First-principles data

## near-interface oxygen vacancy in a-Al2O3/a-SiO2, distance to interface 1 = 2.1 Å, in a-Al2O3, Al coordination number 3
DFT (r2SCAN) results
remark: one site in one model; a metastable level in HSE06; the same calculation in HSE06 missed its lab check
+1/0 trap level above the valence band edge of amorphous Al2O3: 2.51 eV